Simulation summary

Crystal & Symmetry & Case & Method & Result \\
\hline
rhombohedral RbTeTl & R3m, no. 160 & - & PBEsol & lowest Γ-point phonon frequency excluding acoustic modes (imaginary reported as negative) 63.01 cm-1; average high-frequency dielectric constant 6.601; long-wavelength refractive index n_∞ averaged over polarisation directions 2.569 \\
tetragonal Ga2MgTe4 & P-42m, no. 111 & - & PBEsol & lowest Γ-point phonon frequency excluding acoustic modes (imaginary reported as negative) 50.47 cm-1; average lattice thermal conductivity at room temperature 4.032 W/mK; κ_ph(300 K) perpendicular to the c axis 4.963 W/mK; phonon thermal conductivity along the c-axis at room temperature 2.172 W/mK; direction-averaged lattice contribution to the thermal conductivity at room temperature with every element isotopically pure 4.121 W/mK \\
hexagonal AgSnSr & P6_3/mmc, no. 194 & - & PBEsol & lowest Γ-point phonon frequency excluding acoustic modes (imaginary reported as negative) 12.51 cm-1 \\
orthorhombic AgNiY2 & Amm2, no. 38 & [001]–[100] shear strain: +6.75% & r2SCAN & lowest Γ-point phonon frequency excluding acoustic modes (imaginary reported as negative) 91.31 cm-1 \\
Fe3Pt3Sb2As & P-6 & - & PBEsol & lowest Γ-point phonon frequency excluding acoustic modes (imaginary reported as negative) -33.01 cm-1 \\
trigonal Hf3S2Se2Te2 & P3m1, no. 156 & (0001) plane strained biaxially by -2.25% & r²SCAN+D3(BJ) & lowest Γ-point phonon frequency excluding acoustic modes (imaginary reported as negative) 16.87 cm-1 \\
rhombohedral CuPd2Sn4 & R-3m, no. 166 & - & r2SCAN & lowest Γ-point phonon frequency excluding acoustic modes (imaginary reported as negative) 50.46 cm-1 \\
rhombohedral Cu3Mg2S4Te & R3m, no. 160 & [0001] axis strained by +3%, remaining dimensions unchanged & PBEsol & lowest Γ-point phonon frequency excluding acoustic modes (imaginary reported as negative) 13.80 cm-1 \\
trigonal AlIn5Sb6 & P3m1, no. 156 & - & PBEsol & lowest Γ-point phonon frequency excluding acoustic modes (imaginary reported as negative) 22.33 cm-1 \\
monoclinic MoNbS6V & Cm, no. 8 & - & r²SCAN+D3(BJ) & lowest Γ-point phonon frequency excluding acoustic modes (imaginary reported as negative) 122.8 cm-1 \\
monoclinic Ag2GeS3TeZn & Cm, no. 8 & - & r2SCAN & lowest Γ-point phonon frequency excluding acoustic modes (imaginary reported as negative) 43.87 cm-1 \\
tetragonal Au4Ti & I4/m, no. 87 & - & EAM (force field) & lowest Γ-point phonon frequency excluding acoustic modes (imaginary reported as negative) 71.24 cm-1 \\
orthorhombic PdRb2S2 & Immm, no. 71 & - & r²SCAN+D3(BJ) & lowest Γ-point phonon frequency excluding acoustic modes (imaginary reported as negative) 62.18 cm-1; average high-frequency dielectric constant 5.141; long-wavelength refractive index n_∞ averaged over polarisation directions 2.267 \\
monoclinic Au3Pt & C2/m, no. 12 & +2.4% (001) biaxial strain, out-of-plane dimension fixed & PBEsol & lowest Γ-point phonon frequency excluding acoustic modes (imaginary reported as negative) 52.89 cm-1 \\
cubic NbO4Sc & F-43m, no. 216 & - & HSE06 & lowest Γ-point phonon frequency excluding acoustic modes (imaginary reported as negative) 50.54 cm-1 \\
tetragonal perovskite BaO3Pb & - & +2% (100) biaxial strain, out-of-plane dimension fixed & MACE-MPA-0 (machine-learned potential) & lowest Γ-point phonon frequency excluding acoustic modes (imaginary reported as negative) -41.74 cm-1 \\
NbCo2Cu & Fm-3m & -1.5% biaxial strain in the (001) plane & r2SCAN & lowest Γ-point phonon frequency excluding acoustic modes (imaginary reported as negative) 205.4 cm-1 \\
monoclinic ordered ZnS0.25Se0.25Te0.5 & Cm, no. 8 & +3% [010] uniaxial strain & Stillinger-Weber (force field) & lowest Γ-point phonon frequency excluding acoustic modes (imaginary reported as negative) 78.60 cm-1 \\
tetragonal Al2SnTe & I-42d, no. 122 & - & r2SCAN & lowest Γ-point phonon frequency excluding acoustic modes (imaginary reported as negative) 63.50 cm-1; average high-frequency dielectric constant 11.44; long-wavelength refractive index n_∞ averaged over polarisation directions 3.383 \\
tetragonal BaPdSiZn2 & I4mm, no. 107 & - & SevenNet-l3i5 (machine-learned potential) & lowest Γ-point phonon frequency excluding acoustic modes (imaginary reported as negative) 63.17 cm-1 \\
ZnCdSSe & Cm & - & r2SCAN & lowest Γ-point phonon frequency excluding acoustic modes (imaginary reported as negative) 41.29 cm-1; average high-frequency dielectric constant 5.885; long-wavelength refractive index n_∞ averaged over polarisation directions 2.426 \\
rhombohedral ordered Cd0.75Hg0.25Te & R3m, no. 160 & +0.75% [1-100] uniaxial strain & r2SCAN & lowest Γ-point phonon frequency excluding acoustic modes (imaginary reported as negative) 19.56 cm-1 \\
monoclinic B4GaN3P2 & Cm, no. 8 & - & r2SCAN & lowest Γ-point phonon frequency excluding acoustic modes (imaginary reported as negative) -91.39 cm-1 \\
RhPt2Zn3 & P4/mmm & - & PBEsol & lowest Γ-point phonon frequency excluding acoustic modes (imaginary reported as negative) 82.93 cm-1; phonon-limited basal-plane resistivity at room temperature 4.424 uOhm cm; c-axis ρ_e-ph at room temperature 5.116 uOhm cm; electron-phonon coupling strength λ 0.118; electron mean free path (EMFP) at room temperature 41.14 nm \\